Simulation summary

Cs₃Bi₂I₃Cl₆ [P3̄m1]
functional: r2SCAN+rVV10
mean Bader charge (Cs): 0.88 e
mean Bader charge (Bi): 1.54 e
mean Bader charge (I): -0.62 e
mean Bader charge (Cl): -0.65 e

AgAuIn₂Se₄ [I4̄2m]
functional: r2SCAN+rVV10
mean Bader charge (Ag): 0.32 e
mean Bader charge (Au): 0.03 e
mean Bader charge (In): 1.13 e
mean Bader charge (Se): -0.65 e

CsNpWO₆ [Imma]
functional: r2SCAN+U
mean Bader charge (Cs): 0.92 e
mean Bader charge (Np): 2.78 e
mean Bader charge (W): 3.26 e
mean Bader charge (O): -1.16 e

CaPd₃O₆ [Cmmm]
functional: DFT (r2SCAN)
mean Bader charge (Ca): 1.60 e
mean Bader charge (Pd): 1.33 e
mean Bader charge (O): -0.93 e

Mn₂GaSe₄ [Fd3̄m]
functional: DFT (r2SCAN)
mean Bader charge (Mn): 1.21 e
mean Bader charge (Ga): 1.08 e
mean Bader charge (Se): -0.88 e

Hf₄SbAs₂P [P6̄m2]
functional: DFT (r2SCAN)
mean Bader charge (Hf): 1.65 e
mean Bader charge (Sb): -1.34 e
mean Bader charge (As): -1.80 e
mean Bader charge (P): -1.67 e

V₆Mo₅Pd [Immm]
functional: DFT (r2SCAN)
mean Bader charge (V): 0.73 e
mean Bader charge (Mo): -0.60 e
mean Bader charge (Pd): -1.36 e

Cs₂PdCl₂F₂ [Cmmm]
functional: r2SCAN+rVV10
mean Bader charge (Cs): 0.89 e
mean Bader charge (Pd): 0.83 e
mean Bader charge (Cl): -0.59 e
mean Bader charge (F): -0.72 e

ScMn₆Ge₆ [P6/mmm]
functional: DFT (r2SCAN)
mean Bader charge (Sc): 1.56 e
mean Bader charge (Mn): 0.26 e
mean Bader charge (Ge): -0.52 e

V6MoAl [Amm2]
functional: DFT (r2SCAN)
mean Bader charge (V): 0.21 e
mean Bader charge (Mo): -1.06 e
mean Bader charge (Al): -0.18 e

BaNi₂(AsO₄)₂ [R3̄]
functional: r2SCAN+U
mean Bader charge (Ba): 1.70 e
mean Bader charge (Ni): 1.38 e
mean Bader charge (As): 2.77 e
mean Bader charge (O): -1.25 e

Ca₂YIn₂ [Pnma]
functional: DFT (r2SCAN)
mean Bader charge (Ca): 1.23 e
mean Bader charge (Y): 1.41 e
mean Bader charge (In): -1.93 e